Computed values

Q: What does r2SCAN with HSE06 band edges give for the Li_{i} defect in monoclinic Ge(SO3)2 (space group P2_1/c)?
A: The unpaired electrons (charge +1) is 0.00 and the unpaired electrons (charge 0) is 1.